| Formula | Case | Functional | Remark | Mean number of Ru neighbours of Ta | Mean number of Ta neighbours of Ta |
|---|---|---|---|---|---|
| Ru₃₇Ta₃₇N₂₆ (amorphous) | without spin polarization, covalent radii sum plus 0.45 Å tolerance for neighbours | r2SCAN | a learned potential made the glass | 5.88 | 6.43 |